Benchmark for Ca3MnNiO6 (R-3c)

Lattice constant a. Calculations give 9.197 Å with PBE+U. Measurements give 9.096 Å (K4CdCl6 type).

Lattice constant c. Calculations give 10.65 Å with PBE+U. Measurements give 10.567 Å (K4CdCl6 type).